Simulation summary

r2SCAN+U+rVV10 gives La<sub>2</sub>NiHfO<sub>6</sub> [P2<sub>1</sub>/c] a calculated E<sub>g</sub>^dir of 4.35 eV. HSE predicts that Co<sub>8</sub>Mn<sub>7</sub>CrS<sub>16</sub> [P-4] has a calculated E<sub>g</sub>^dir of 1.63 eV. r²SCAN predicts that Lu2ZrO5 [Cmcm] has a calculated E<sub>g</sub>^dir of 4.71 eV. HSE gives KAgTe [P63/mmc] a calculated E<sub>g</sub>^dir of 1.42 eV and a bandgap calculated with spin–orbit coupling (SOC) of 1.22 eV.